{"compound": "LaMg₈Zn₄", "space_group": "C2/m", "system": "magnesium-site lithium (Li_Mg) (12-fold site), sublattice concentration 1/16", "method": "rev-vdW-DF2", "remark": "doubtful: it includes the strain energy of another functional's geometry", "substitution energy E_sub [eV]": -0.11}